Simulation summary

Calculations on Zr2NbNi2 (Immm) with HSE06 yield a DOS within ~0.2 eV of E_F of 0.856 states/eV per atom.
Calculations on BaAuIn2Si (I4mm) with MS2 yield a DOS within ~0.2 eV of E_F of 0.328 states/eV per atom.